PdCrTiO₆ (P4₂nm) by r2SCAN+U => largest site-resolved magnetic moment 1.77 Bohr magnetons, saturation magnetic polarisation Js 0.25 T, energy gain of the FM state over the most stable alternative spin configuration 2 meV per magnetic atom
Ti2Si2O7 (C2/m) by r2SCAN+rVV10 => largest site-resolved magnetic moment 0.69 Bohr magnetons, saturation magnetic polarisation Js 0.00 T, energy gain of the FM state over the most stable alternative spin configuration -3 meV per magnetic atom